Relaxed structures from a DFT study of Re on Al's site in GaAl7N8 (Cm)

They can include metastable forms and reference structures, such as a clean host or a free molecule. Learned potentials proposed many of the starting structures, and made any amorphous part.

A periodic cell (Al27Ga4N32Re, charge -1, atomic moments summing to 4.1 μB), relaxed in r2SCAN with forces of up to 0.24 eV/Å left:
64
Lattice="-5.0094 -6.2314 -5.3961 5.0094 -6.2314 5.3961 -5.0098 -6.2314 5.3975" pbc="T T T"
Al -5.002 -7.778 -2.709
N -4.377 -9.358 -1.87
Al -2.486 -9.341 -1.829
Al -2.441 -6.243 -1.803
Al -2.422 -3.106 -1.799
N -4.276 -6.402 -1.707
N -6.938 -9.331 -0.021
Ga -5.001 -9.323 -0.036
N -1.907 -9.344 -0.024
Al -4.994 -6.226 -0.009
N -1.925 -6.229 0.016
N -1.876 -3.114 0.021
Al -7.446 -10.909 0.885
N -4.44 -10.933 0.869
Al -2.555 -10.897 0.851
N -4.385 -7.763 0.927
Al -2.499 -7.792 0.898
N 0.625 -7.822 0.91
Al -2.494 -4.669 0.901
N 0.63 -4.641 0.913
N 0.629 -1.589 0.91
N -6.878 -14.03 2.677
Al -4.997 -14.028 2.686
N -1.902 -14.03 2.698
N -6.864 -10.908 2.694
Al -4.953 -10.906 2.688
N -2.26 -10.886 2.681
Re -0.182 -10.935 2.705
Al -5.003 -7.774 2.69
N -1.899 -7.787 2.697
Al 0.008 -7.801 2.687
N -1.892 -4.669 2.696
Al 0.007 -4.671 2.687
N -4.377 -6.234 3.539
N -4.412 -15.575 3.575
Al -2.512 -15.583 3.587
N -4.417 -12.488 3.57
Al -2.526 -12.484 3.599
N -4.459 -9.318 3.608
Al -2.562 -9.31 3.6
N 0.746 -9.201 3.634
Al -2.487 -6.226 3.589
N 0.598 -6.22 3.566
Al 2.497 -6.235 3.566
Al -5 -15.579 5.389
Ga -5.001 -12.465 5.405
N -1.903 -12.471 5.394
Ga 0.004 -9.355 5.38
Al -4.996 -9.342 5.408
N -1.957 -9.34 5.387
N -1.877 -6.25 5.378
Al 0.015 -6.247 5.366
N 3.045 -6.229 5.369
N -4.277 -17.104 6.136
Al -2.495 -14.026 6.294
Al -2.49 -10.908 6.285
N 0.626 -10.936 6.321
Al -2.491 -7.78 6.295
Al 2.509 -7.787 6.295
N 0.625 -7.749 6.318
N -1.876 -14.004 8.075
N -1.888 -10.909 8.081
Al 0.012 -10.907 8.095
Ga -0.002 -12.462 10.789

A periodic cell (Al27Ga4N32Re, charge +1, atomic moments summing to 0.9 μB), relaxed in r2SCAN with forces of up to 0.19 eV/Å left:
64
Lattice="-5.0094 -6.2314 -5.3961 5.0094 -6.2314 5.3961 -5.0098 -6.2314 5.3975" pbc="T T T"
Al -5.046 -7.854 -2.715
N -4.387 -9.363 -1.841
Al -2.494 -9.356 -1.814
N -4.395 -6.36 -1.753
Al -2.481 -6.282 -1.778
Al -2.429 -3.065 -1.773
N -6.961 -9.34 -0.012
Ga -5.01 -9.348 -0.008
N -1.916 -9.344 -0.007
N -1.951 -6.234 0.008
Ga -0.001 -6.226 -0.002
N -1.894 -3.114 0.014
N 0.633 -10.889 0.795
Al -7.485 -10.91 0.85
N -4.41 -10.936 0.93
Al -2.505 -10.898 0.891
N -4.398 -7.772 0.926
Al -2.513 -7.796 0.903
N 0.603 -7.83 0.918
Al -2.506 -4.672 0.903
N 0.608 -4.647 0.923
N 0.602 -1.583 0.918
N -6.9 -14.028 2.692
Al -5.003 -14.015 2.698
N -1.917 -14.028 2.696
N -7.014 -10.908 2.702
Al -5.039 -10.911 2.699
N -1.881 -10.901 2.698
Al -5.003 -7.79 2.694
N -1.915 -7.792 2.698
Al -0.038 -7.711 2.674
N -1.91 -4.669 2.697
Al -0.013 -4.668 2.696
Re 0.236 -10.854 2.752
N -4.388 -6.235 3.543
N -4.424 -15.578 3.578
Al -2.525 -15.581 3.587
N -4.397 -12.454 3.556
Al -2.49 -12.468 3.602
N -4.439 -9.358 3.592
Al -2.525 -9.342 3.594
N 0.654 -9.199 3.63
Al -2.498 -6.228 3.592
N 0.586 -6.21 3.591
Al 2.486 -6.221 3.579
Ga 4.961 -6.271 5.347
Al -5.037 -15.553 5.355
N -1.916 -12.467 5.402
Al -0.027 -12.49 5.44
Al -4.997 -9.355 5.405
N -1.981 -9.345 5.397
N -1.894 -6.24 5.389
Al 0.01 -6.231 5.393
N 3.028 -6.237 5.385
Ga -0.052 -9.328 5.47
Al -2.511 -14.026 6.298
Al -2.516 -10.913 6.302
N 0.604 -10.939 6.298
Al -2.514 -7.777 6.301
N 0.609 -7.75 6.322
Al 2.495 -7.793 6.301
N -1.892 -14.004 8.089
N -1.898 -10.91 8.088
Al -0.003 -10.91 8.092

A periodic cell (Al27Ga4N32Re, charge +1, atomic moments summing to 2.6 μB), relaxed in r2SCAN with forces of up to 0.26 eV/Å left:
64
Lattice="-5.0094 -6.2314 -5.3961 5.0094 -6.2314 5.3961 -5.0098 -6.2314 5.3975" pbc="T T T"
Al -5.034 -7.867 -2.705
N -4.382 -9.376 -1.837
Al -2.492 -9.358 -1.813
Al -2.468 -6.279 -1.778
Al -2.436 -3.08 -1.791
N -4.405 -6.387 -1.705
N -6.958 -9.332 -0.012
Ga -5.011 -9.342 -0.007
N -1.914 -9.342 -0.004
N -1.954 -6.233 0.011
Ga -0.005 -6.214 -0.001
N -1.9 -3.11 0.008
Al 0.005 -3.114 0.007
N 0.646 -10.817 0.8
Al -7.469 -10.896 0.866
N -4.414 -10.935 0.927
Al -2.527 -10.898 0.87
N -4.396 -7.777 0.944
Al -2.513 -7.794 0.909
N 0.609 -7.802 0.908
Al -2.506 -4.668 0.904
N 0.609 -4.634 0.921
N 0.607 -1.575 0.922
N -6.907 -14.029 2.692
Al -5.011 -14.018 2.684
N -1.91 -14.032 2.698
N -6.976 -10.918 2.705
Al -5.031 -10.911 2.701
N -1.947 -10.929 2.706
Re 0.076 -10.945 2.734
Al -5.005 -7.787 2.706
N -1.905 -7.795 2.702
Al -0.017 -7.739 2.668
N -1.904 -4.671 2.696
Al -0.006 -4.677 2.697
N -4.382 -6.225 3.546
N -4.423 -15.566 3.57
Al -2.523 -15.587 3.587
N -4.409 -12.462 3.554
Al -2.523 -12.505 3.619
N -4.436 -9.354 3.599
Al -2.535 -9.326 3.604
N 0.669 -9.231 3.57
Al -2.491 -6.226 3.591
N 0.591 -6.22 3.591
Al 2.494 -6.223 3.581
Al -5.027 -15.519 5.353
N -1.917 -12.466 5.405
N -1.962 -9.343 5.389
Ga -0.018 -9.335 5.423
N -1.903 -6.231 5.392
Al 0.003 -6.228 5.386
N 3.05 -6.225 5.389
Al -0.024 -12.489 5.465
Al -2.51 -14.019 6.304
Al -2.512 -10.906 6.299
N 0.608 -10.935 6.306
Al -2.506 -7.779 6.299
Al 2.501 -7.787 6.298
N 0.612 -7.746 6.309
N -1.888 -14.005 8.093
N -1.897 -10.909 8.087
Al -0.002 -10.899 8.093
Ga -0.018 -12.477 10.755

A periodic cell (Al27Ga4N32Re, charge +3, atomic moments summing to 0.9 μB), relaxed in r2SCAN with forces of up to 0.13 eV/Å left:
64
Lattice="-5.0094 -6.2314 -5.3961 5.0094 -6.2314 5.3961 -5.0098 -6.2314 5.3975" pbc="T T T"
Al -5.044 -7.881 -2.737
Al -2.494 -9.354 -1.813
N -4.385 -9.35 -1.83
N -4.446 -6.252 -1.801
Al -2.412 -6.257 -1.792
Al -2.389 -3.092 -1.787
N -6.976 -9.345 -0.006
Ga -5.02 -9.342 -0.007
N -1.909 -9.347 0.001
N -1.966 -6.234 0
Ga -0.007 -6.213 0.003
N -1.905 -3.114 0.006
Al 0.003 -3.131 0.006
Al -2.542 -10.903 0.822
Al -7.416 -10.91 0.88
N -4.409 -10.936 0.925
N 0.628 -10.849 0.919
N -4.402 -7.767 0.92
Al -2.517 -7.793 0.901
N 0.605 -7.815 0.916
Al -2.498 -4.67 0.91
N 0.605 -4.642 0.925
N 0.611 -1.584 0.915
N -6.911 -14.02 2.697
Al -5.006 -14.019 2.691
N -1.907 -14.026 2.696
N -6.945 -10.911 2.705
Al -5.01 -10.906 2.698
N -1.85 -10.902 2.699
Re 0.053 -10.91 2.706
Al -5.007 -7.786 2.693
N -1.91 -7.795 2.697
Al -0.037 -7.703 2.66
N -1.901 -4.67 2.697
Al -0.006 -4.67 2.703
N 0.631 -9.326 3.526
N -4.421 -15.576 3.586
Al -2.52 -15.595 3.587
N -4.392 -12.457 3.554
Al -2.528 -12.539 3.64
N -4.429 -9.351 3.593
Al -2.551 -9.279 3.634
N -4.385 -6.223 3.553
Al -2.49 -6.217 3.59
N 0.591 -6.227 3.598
Al 2.49 -6.224 3.574
Al -5.041 -15.503 5.341
Ga -5.051 -6.314 5.33
N -1.908 -12.464 5.401
N -1.96 -9.347 5.395
N -1.907 -6.235 5.393
Al 0 -6.234 5.388
N 3.052 -6.231 5.39
Al -0.03 -12.472 5.491
Ga -0.043 -9.34 5.495
Al -2.511 -14.026 6.306
Al -2.521 -10.91 6.31
N 0.612 -10.932 6.309
Al -2.506 -7.777 6.303
N 0.611 -7.756 6.305
Al 2.498 -7.795 6.295
N -1.901 -14.013 8.095
N -1.902 -10.908 8.091
Al -0.01 -10.901 8.101

A periodic cell (Al27Ga4N32Re, charge -2), relaxed in r2SCAN with forces of up to 0.27 eV/Å left:
64
Lattice="-5.0094 -6.2314 -5.3961 5.0094 -6.2314 5.3961 -5.0098 -6.2314 5.3975" pbc="T T T"
Al -4.993 -7.708 -2.708
N -4.374 -9.331 -1.883
Al -7.518 -9.369 -1.801
Al -2.484 -9.323 -1.842
N -4.281 -6.264 -1.785
Al -2.44 -6.2 -1.822
Al -2.404 -3.149 -1.818
N -1.904 -9.319 -0.054
Al -4.982 -6.196 -0.065
N -6.934 -9.341 -0.016
Ga -4.995 -9.32 -0.044
N -1.924 -6.221 0.008
N -1.871 -3.124 0.015
Ga 0.016 -12.416 0.051
Al 0.021 -9.387 0.053
N -4.413 -10.936 0.816
Al -2.513 -10.902 0.793
Al -7.431 -10.91 0.936
N 0.747 -10.875 0.897
Al -2.495 -7.781 0.889
N 0.628 -7.83 0.915
N -4.381 -7.744 0.909
Al -2.493 -4.67 0.9
N 0.633 -4.641 0.906
N 0.63 -1.577 0.916
N -1.899 -14.072 2.691
N -6.872 -14.014 2.681
Al -4.992 -14.047 2.691
N -6.754 -10.911 2.696
Al -4.808 -10.908 2.686
N -2.529 -10.888 2.688
Re -0.64 -10.899 2.689
Al 0.014 -7.874 2.688
Al -4.993 -7.758 2.692
N -1.898 -7.746 2.692
N -1.882 -4.668 2.694
Al 0.017 -4.671 2.685
N -4.409 -15.598 3.602
N -4.392 -12.535 3.588
Al -2.492 -12.542 3.63
N -4.434 -9.276 3.626
Al -2.527 -9.259 3.634
N 0.76 -9.333 3.56
Al 2.501 -6.255 3.551
N -4.374 -6.214 3.559
Al -2.484 -6.207 3.596
N 0.602 -6.249 3.553
Ga 0.022 -9.383 5.315
N 3.053 -6.259 5.337
Ga -5.002 -12.478 5.405
N -1.899 -12.489 5.433
Al -4.992 -9.328 5.41
N -1.951 -9.321 5.429
Al 0.021 -6.256 5.357
N -1.871 -6.242 5.381
Al -2.493 -14.043 6.31
Al -2.487 -10.908 6.287
N 0.624 -10.935 6.324
Al -2.491 -7.762 6.311
N 0.628 -7.769 6.305
Al 2.515 -7.801 6.286
N -1.865 -14.02 8.077
N -1.894 -10.909 8.085
Al 0.008 -10.907 8.097

A periodic cell (Al55Ga8N64Re, charge +4), relaxed in r2SCAN:
128
Lattice="-10.0192 -6.2314 0.0014 10.0192 -6.2314 -0.0014 -0.0004 -6.2314 10.7936" pbc="T T T"
N -1.884 -9.344 0.003
N -6.906 -6.244 0.001
N -1.954 -6.233 0
N 3.109 -6.228 0.006
N 8.076 -6.234 -0.001
N -1.897 -3.112 0.006
N 3.057 -3.124 0
Al -2.547 -10.896 0.776
Al 2.68 -10.912 0.878
Al -7.488 -7.802 0.898
N -4.394 -7.764 0.923
Al -2.516 -7.78 0.896
N 0.622 -7.823 0.927
Al 2.522 -7.772 0.898
N 5.621 -7.752 0.923
Al 7.498 -7.807 0.897
N -4.411 -4.704 0.918
Al -2.505 -4.67 0.9
Al 2.509 -4.679 0.907
N 5.637 -4.706 0.933
N 0.614 -4.644 0.933
N 0.627 -1.592 0.924
N 0.615 -10.872 0.959
N -1.778 -10.896 2.698
Re 0.06 -10.901 2.699
N 3.102 -10.909 2.702
N -6.908 -7.799 2.699
Al -5 -7.797 2.69
N -1.892 -7.792 2.701
N 3.107 -7.777 2.7
Al 5.017 -7.776 2.691
N 8.128 -7.792 2.699
Al -0.027 -7.679 2.652
Al -4.962 -4.676 2.7
N -1.907 -4.67 2.701
Al -0.004 -4.672 2.703
N 3.112 -4.678 2.701
Al 4.996 -4.674 2.7
Al -0.026 -1.672 2.653
N 0.622 -9.382 3.544
Al 2.665 -12.487 3.609
N 0.602 -12.431 3.581
Al -7.491 -9.362 3.608
N -4.405 -9.357 3.596
Al 7.496 -9.366 3.605
Al 2.689 -9.327 3.615
N 5.585 -9.339 3.598
N -4.402 -6.241 3.565
Al -2.502 -6.212 3.611
N 0.596 -6.23 3.605
Al 2.503 -6.218 3.603
N 5.647 -6.219 3.557
N 0.63 -3.12 3.571
Al -2.533 -12.57 3.664
Al -2.557 -9.238 3.657
Ga -5.019 -12.456 5.415
N -1.885 -12.459 5.401
N 3.052 -12.464 5.405
Ga 5.027 -12.465 5.422
Al -5.014 -9.352 5.414
N -6.908 -9.349 5.397
N -1.943 -9.35 5.399
N 3.113 -9.348 5.41
Al 5.037 -9.345 5.42
N 8.061 -9.346 5.394
N -1.904 -6.234 5.4
Al -0.002 -6.219 5.404
N 3.059 -6.23 5.393
Ga -0.008 -3.13 5.408
Al -0.016 -12.475 5.523
Ga -0.038 -9.336 5.558
Al -2.504 -14.034 6.324
N 0.63 -14.001 6.316
Al 2.528 -14.037 6.313
Al -7.504 -10.902 6.307
N -4.39 -10.872 6.32
Al -2.519 -10.91 6.325
N 0.633 -10.937 6.326
Al 2.538 -10.903 6.324
N 5.629 -10.874 6.327
Al 7.521 -10.908 6.309
N -4.39 -7.828 6.322
Al -2.509 -7.767 6.324
Al 2.536 -7.781 6.312
N 5.632 -7.813 6.32
N 0.633 -7.746 6.315
N 0.62 -4.708 6.321
Al -4.999 -14.022 8.103
N -1.879 -14.015 8.099
Al 0.015 -14.019 8.1
N 3.119 -14.024 8.099
N -6.898 -10.901 8.097
Al -5 -10.903 8.102
N -1.882 -10.909 8.095
Al 0.012 -10.91 8.131
N 3.12 -10.902 8.104
Al 5.017 -10.903 8.107
N 8.131 -10.91 8.102
Al -5.003 -7.792 8.104
N -1.879 -7.785 8.1
Al 0.015 -7.789 8.101
N 3.121 -7.796 8.099
Al 0.004 -4.672 8.088
Al -2.49 -15.573 8.968
N 0.609 -15.585 8.989
Al 2.518 -15.579 8.974
Al -7.467 -12.463 8.98
N -4.408 -12.463 8.991
Al -2.508 -12.461 8.987
N 0.637 -12.47 8.96
Al 2.537 -12.464 8.995
N 5.609 -12.464 9
Al 7.497 -12.466 8.963
N -4.373 -9.346 8.956
Al -2.48 -9.349 8.992
N 0.603 -9.342 8.995
Al 2.511 -9.349 8.99
N 5.645 -9.347 8.961
N 0.647 -6.222 8.954
Al -0.015 -15.478 10.721
Ga -0.037 -6.362 10.703
N 3.047 -15.572 10.79
Al -4.98 -12.473 10.78
Al 5.004 -12.465 10.788
Ga -0.005 -12.439 10.779
Al 0.007 -9.373 10.783
Ga -4.994 -9.336 10.775
Ga 4.999 -9.344 10.781

A periodic cell (Al55Ga8N64Re, charge +2, atomic moments summing to 1.8 μB), relaxed in r2SCAN with forces of up to 0.11 eV/Å left:
128
Lattice="-10.0192 -6.2314 0.0014 10.0192 -6.2314 -0.0014 -0.0004 -6.2314 10.7936" pbc="T T T"
N -1.9 -9.344 0.002
N -1.961 -6.229 0
N 3.105 -6.23 0.003
Al 5.008 -6.23 -0.002
N -1.904 -3.116 0.005
Al -2.52 -10.9 0.854
N 0.638 -10.874 0.859
Al 2.593 -10.91 0.869
Al -7.506 -7.794 0.903
N -4.398 -7.761 0.925
Al -2.512 -7.786 0.902
N 0.61 -7.821 0.926
Al 2.51 -7.779 0.902
N 5.62 -7.753 0.922
Al 7.505 -7.8 0.901
N -4.416 -4.706 0.924
Al -2.513 -4.67 0.906
Al 2.505 -4.677 0.905
N 5.63 -4.705 0.927
N 0.61 -4.642 0.929
N 0.612 -1.589 0.925
N -1.868 -10.902 2.699
Re 0.107 -10.897 2.699
N 3.062 -10.91 2.701
N -6.905 -7.798 2.699
Al -5.004 -7.797 2.698
N -1.905 -7.788 2.702
N 3.113 -7.775 2.698
Al 5.015 -7.778 2.696
N 8.116 -7.799 2.701
Al -0.024 -7.719 2.678
Al -5.003 -4.675 2.702
N -1.906 -4.67 2.7
Al -0.005 -4.672 2.704
N 3.111 -4.678 2.699
Al 5.003 -4.675 2.699
Al -0.023 -1.63 2.68
Al -2.504 -12.505 3.624
N 0.614 -12.517 3.628
Al 2.577 -12.495 3.614
Al -7.496 -9.358 3.602
N -4.409 -9.355 3.598
Al 7.492 -9.36 3.597
Al -2.529 -9.305 3.618
N 0.648 -9.291 3.595
Al 2.606 -9.317 3.618
N 5.581 -9.345 3.597
N -4.406 -6.233 3.561
Al -2.505 -6.219 3.602
N 0.592 -6.225 3.603
Al 2.498 -6.222 3.597
N 5.643 -6.223 3.559
N 0.626 -3.124 3.567
Ga -5.018 -12.46 5.403
N -1.9 -12.463 5.403
N 3.056 -12.464 5.407
Ga 5.016 -12.464 5.411
Ga 10.006 -9.355 5.401
N -6.914 -9.347 5.399
Al -5.011 -9.349 5.404
N -1.957 -9.347 5.399
N 3.113 -9.347 5.411
Al 5.024 -9.345 5.411
N 8.054 -9.347 5.392
N -1.91 -6.233 5.396
Al -0.005 -6.223 5.402
N 3.052 -6.231 5.394
Al -0.015 -12.477 5.473
Ga -0.029 -9.332 5.485
Al -2.506 -14.025 6.313
N 0.62 -14 6.323
Al 2.516 -14.03 6.311
Al -7.51 -10.902 6.306
N -4.395 -10.872 6.319
Al -2.512 -10.909 6.314
N 0.616 -10.936 6.321
Al 2.516 -10.902 6.313
N 5.625 -10.873 6.324
Al 7.517 -10.909 6.305
N -4.395 -7.825 6.322
Al -2.508 -7.778 6.313
Al 2.519 -7.787 6.31
N 5.625 -7.816 6.32
N 0.622 -7.745 6.322
N 0.615 -4.706 6.32
Al -5.004 -14.023 8.102
N -1.893 -14.016 8.1
Al 0.004 -14.02 8.099
N 3.116 -14.024 8.099
N -6.906 -10.901 8.098
Al -5.006 -10.903 8.099
N -1.892 -10.908 8.097
Al 0.005 -10.907 8.114
N 3.112 -10.901 8.1
Al 5.01 -10.903 8.102
N 8.121 -10.909 8.097
Al -5.006 -7.79 8.102
N -1.892 -7.786 8.1
Al 0.004 -7.786 8.1
N 3.116 -7.795 8.098
Al -0.002 -4.673 8.091
N 0.637 -6.227 8.948
Al -2.492 -15.578 8.983
N 0.6 -15.581 8.986
Al 2.506 -15.577 8.98
Al -7.483 -12.465 8.986
N -4.414 -12.462 8.991
Al -2.512 -12.461 8.989
N 0.627 -12.467 8.957
Al 2.525 -12.463 8.993
N 5.603 -12.462 8.997
Al 7.5 -12.464 8.978
N -4.38 -9.347 8.954
Al -2.486 -9.348 8.994
N 0.592 -9.342 8.994
Al 2.499 -9.348 8.989
N 5.637 -9.348 8.959
Al -0.016 -15.521 10.744
Ga -0.028 -6.298 10.735
N 3.055 -15.57 10.786
N -6.905 -12.474 10.792
Al -4.993 -12.471 10.785
N 8.063 -12.466 10.79
Ga -0.009 -12.45 10.785
Al 0.001 -9.359 10.789
Ga -5.002 -9.339 10.782
N 3.051 -9.349 10.792
Ga 5.001 -9.346 10.787

A periodic cell (Al55Ga8N64Re), relaxed in r2SCAN:
128
Lattice="-10.0192 -6.2314 0.0014 10.0192 -6.2314 -0.0014 -0.0004 -6.2314 10.7936" pbc="T T T"
Al -5.007 -6.238 0
N -1.969 -6.228 0
Ga -0.013 -6.225 0.001
N 3.105 -6.228 0.004
Al 5.016 -6.225 0.005
N -1.913 -3.12 0.004
Al -0.005 -3.119 0.003
N 3.048 -3.116 0
Ga 5.006 -3.12 0.006
N 0.651 -10.87 0.725
Al -2.467 -10.902 0.924
Al 2.522 -10.908 0.854
Al -7.515 -7.785 0.912
N -4.399 -7.756 0.924
Al -2.514 -7.792 0.906
N 0.606 -7.824 0.928
Al 2.508 -7.784 0.91
N 5.621 -7.754 0.922
Al 7.506 -7.794 0.905
N -4.423 -4.704 0.933
Al -2.522 -4.671 0.912
Al 2.505 -4.675 0.909
N 5.642 -4.704 0.928
N 0.607 -4.64 0.927
N 0.603 -1.588 0.931
Al -4.996 -10.906 2.704
N -1.832 -10.905 2.7
Re 0.393 -10.903 2.705
N 3.02 -10.904 2.7
Al 4.966 -10.907 2.703
N -6.896 -7.799 2.698
Al -5.001 -7.797 2.702
N -1.915 -7.781 2.7
N 3.13 -7.767 2.695
Al 5.023 -7.774 2.7
N 8.101 -7.809 2.698
Al -0.03 -7.733 2.701
N -1.913 -4.672 2.702
Al -0.011 -4.674 2.703
N 3.12 -4.677 2.698
Al -0.032 -1.621 2.706
Al 2.497 -12.508 3.618
Al -2.45 -12.449 3.591
Al -7.5 -9.354 3.596
Al -2.478 -9.366 3.585
N 5.573 -9.354 3.597
Al 7.483 -9.354 3.594
N -4.397 -9.35 3.597
Al 2.545 -9.297 3.625
N -4.413 -6.223 3.562
Al -2.513 -6.227 3.599
N 0.59 -6.207 3.599
Al 2.494 -6.223 3.591
N 5.658 -6.226 3.56
N 0.624 -3.145 3.563
N 0.619 -12.645 3.702
N 0.671 -9.172 3.659
N -1.918 -12.466 5.414
Al -0.029 -12.491 5.449
N 3.058 -12.462 5.409
Ga 5.001 -12.459 5.407
N -6.914 -9.345 5.398
Al -5.003 -9.347 5.394
N -1.975 -9.347 5.405
Ga -0.041 -9.327 5.445
N 3.115 -9.346 5.417
Al 5.012 -9.348 5.409
N 8.051 -9.348 5.393
Ga 10.01 -9.349 5.395
N -1.914 -6.232 5.398
Al -0.002 -6.229 5.398
N 3.05 -6.232 5.392
Ga 5.008 -6.23 5.388
Al -2.516 -14.02 6.307
N 0.61 -14.004 6.342
Al 2.503 -14.025 6.309
Al -7.516 -10.901 6.304
N -4.407 -10.872 6.324
Al -2.518 -10.91 6.308
N 0.603 -10.939 6.317
Al 2.5 -10.902 6.301
N 5.624 -10.871 6.326
Al 7.515 -10.908 6.308
N -4.404 -7.82 6.322
Al -2.516 -7.784 6.306
Al 2.504 -7.79 6.309
N 5.615 -7.82 6.321
N 0.61 -7.745 6.336
N 0.608 -4.706 6.321
Al -0.001 -17.137 8.099
N -1.908 -14.017 8.1
Al -0.009 -14.018 8.102
N 3.108 -14.02 8.101
Al 5.005 -14.022 8.098
N -6.916 -10.901 8.102
Al -5.016 -10.903 8.1
N -1.903 -10.909 8.1
Al -0.004 -10.906 8.102
N 3.101 -10.9 8.097
Al 5.001 -10.902 8.1
N 8.117 -10.908 8.101
N -1.906 -7.785 8.099
Al -0.007 -7.787 8.1
N 3.107 -7.795 8.101
Al 5.004 -7.789 8.099
N 0.622 -6.239 8.943
Al -2.504 -15.579 8.993
N 0.589 -15.567 8.976
Al 2.491 -15.573 8.987
Al -7.504 -12.467 8.993
N -4.423 -12.461 8.996
Al -2.522 -12.462 8.99
N 0.617 -12.462 8.961
Al 2.517 -12.461 8.997
N 5.591 -12.462 8.993
Al 7.492 -12.462 8.986
N -4.389 -9.347 8.957
Al -2.496 -9.348 8.993
N 0.583 -9.347 8.998
Al 2.491 -9.347 8.993
N 5.622 -9.346 8.958
Al -0.028 -15.545 10.75
N -1.916 -15.569 10.79
N 3.062 -15.563 10.784
Ga 5.006 -15.568 10.789
N -6.905 -12.476 10.79
N 8.044 -12.471 10.785
Ga -0.042 -6.264 10.752

A periodic cell (Al55Ga8N64Re, charge -2), relaxed in r2SCAN with forces of up to 0.13 eV/Å left:
128
Lattice="-10.0192 -6.2314 0.0014 10.0192 -6.2314 -0.0014 -0.0004 -6.2314 10.7936" pbc="T T T"
Ga -4.972 -9.37 0.012
Ga 0.007 -6.213 0.001
N 3.142 -6.22 0.002
Al 5.067 -6.215 0.007
N -1.9 -3.131 0.003
Al 0.014 -3.142 0.006
N 3.085 -3.123 -0.001
Ga 9.917 -6.298 0.106
N 0.986 -10.747 0.512
Al -2.312 -10.913 0.948
Al 2.767 -10.899 0.903
Al -7.49 -7.793 0.912
N -4.384 -7.761 0.938
Al -2.504 -7.795 0.914
N 0.651 -7.767 0.898
Al 2.54 -7.778 0.905
N 5.629 -7.757 0.945
Al 7.507 -7.803 0.914
N -4.385 -4.707 0.927
Al -2.487 -4.676 0.911
Al 2.534 -4.676 0.913
N 5.687 -4.705 0.922
N 0.634 -4.649 0.927
N 0.658 -1.68 0.912
Re 0.153 -10.918 2.09
Al 0.007 -13.942 2.678
Al -4.949 -10.91 2.699
N 3.202 -10.905 2.737
Al 0.007 -7.881 2.681
N -6.896 -7.774 2.709
Al -5.001 -7.785 2.714
N -1.894 -7.798 2.7
N 3.122 -7.796 2.708
Al 5.017 -7.794 2.717
N 8.121 -7.803 2.698
Al -4.944 -4.678 2.733
N -1.887 -4.675 2.703
Al 0.021 -4.676 2.706
N 3.138 -4.679 2.706
N -2.004 -10.913 2.785
Al -2.471 -12.466 3.61
Al 2.456 -12.441 3.589
Al -2.498 -9.36 3.604
Al 2.509 -9.364 3.608
Al -7.498 -9.34 3.593
N -4.424 -9.334 3.616
N 0.653 -9.33 3.634
N 5.636 -9.345 3.613
Al 7.537 -9.342 3.596
N 5.629 -6.251 3.581
N -4.346 -6.24 3.572
Al -2.455 -6.246 3.599
N 0.591 -6.247 3.589
Al 2.495 -6.238 3.59
N 0.625 -3.11 3.552
N 0.597 -12.509 3.686
N -1.918 -12.469 5.427
N 3.063 -12.457 5.399
Al -0.01 -12.449 5.402
Ga -0.006 -9.359 5.393
Ga -10.008 -9.334 5.39
N -6.922 -9.347 5.409
Al -5.013 -9.346 5.4
N -1.965 -9.344 5.416
N 3.122 -9.345 5.416
Al 5.019 -9.347 5.402
N 8.069 -9.345 5.401
Ga -5.013 -6.23 5.393
N -1.892 -6.235 5.404
Al 0.018 -6.244 5.396
N 3.041 -6.23 5.404
Ga 4.997 -6.232 5.398
Al -2.508 -14.015 6.305
N 0.611 -13.981 6.33
Al 2.497 -14.014 6.301
Al -7.524 -10.901 6.318
N -4.409 -10.872 6.33
Al -2.509 -10.908 6.304
N 0.612 -10.937 6.343
Al 2.499 -10.901 6.303
N 5.634 -10.873 6.317
Al 7.529 -10.909 6.298
N -4.398 -7.82 6.321
Al -2.501 -7.79 6.302
N 0.611 -7.755 6.348
Al 2.495 -7.794 6.312
N 5.617 -7.821 6.328
N 0.605 -4.708 6.334
Al -0.003 -17.138 8.131
N -1.905 -14.009 8.088
Al -0.005 -14.003 8.088
N 3.104 -14.028 8.098
N -6.922 -10.901 8.119
Al -5.018 -10.903 8.106
N -1.894 -10.91 8.101
Al 0.006 -10.903 8.102
N 3.105 -10.897 8.098
Al 4.999 -10.901 8.087
N 8.111 -10.909 8.092
Al -5.02 -7.794 8.092
N -1.901 -7.79 8.087
Al -0.001 -7.779 8.12
N 3.097 -7.78 8.11
Al 4.995 -7.784 8.1
N -4.363 -9.346 8.94
N 5.613 -9.344 8.938
Al -2.516 -15.571 8.967
Al 2.476 -15.574 9.015
N 0.571 -15.54 8.974
Al -7.532 -12.456 9.035
N -4.402 -12.461 8.987
Al -2.503 -12.463 8.988
N 0.63 -12.453 8.958
Al 2.532 -12.461 9.002
N 5.578 -12.463 8.967
Al 7.48 -12.472 8.962
N 0.593 -9.353 9
Al -2.473 -9.346 8.989
Al 2.501 -9.344 9.002
N 0.592 -6.239 9.011
N -1.961 -15.523 10.734
N 7.956 -12.531 10.731
Al -0.068 -15.488 10.785
N 3.154 -15.533 10.775
N -6.835 -12.494 10.793
Al -4.958 -12.486 10.79
N -1.956 -12.459 10.792
Ga -4.951 -9.32 10.779
